compound  symmetry  method  remark  G_H [GPa]  Young's modulus E in the Hill approximation [GPa]  Hill-averaged Poisson ratio  aggregate compressional wave velocity V_P [km/s]  transverse wave speed c_T in a polycrystalline solid [km/s]  elastic-constant Debye temperature T_D [K]
orthorhombic CrMnSb2O8  Cmmm  PET-OMat-S (machine-learned potential)  not the ground state  85.78  219.1  0.277  6.957  3.862  567.2